Calculated properties

Cs2SeS2 (space group Cmc21)
functional: DFT-HSE06
electron effective mass: 0.63 m_e

Be3CdS3Se (space group #25)
functional: HSE06+BSE
refractive index at 589 nm with excitons: 2.520